First-principles data

A15 V<sub>3</sub>Pd, [111] axis strained uniaxially by +1.5% by PET-OMAD-S (machine-learned potential) => E<sub>strained</sub> − E<sub>unstrained</sub> 1.857 meV/atom, longitudinal stress in uniaxial tension (+) or compression (−) 2.959 GPa
FePTe (P2<sub>1</sub>/c, monoclinic) by DFT (r2SCAN) => average nearest-neighbor distance at the 4-coordinate Te site 2.577 angstrom
NbMoRuPt (F-43m), on the lattice of NbMoRuNi by WC => N(E) within ~0.2 eV of E<sub>F</sub> 1.013 states/eV per atom, avg. Fermi velocity v<sub>F</sub> 3.585 10⁵ m/s
C4Se6 (P21/c) by DFT-LDA (remark: doubtful: it includes the strain energy of another functional's geometry) => formation energy per atom 0.7 eV atom⁻¹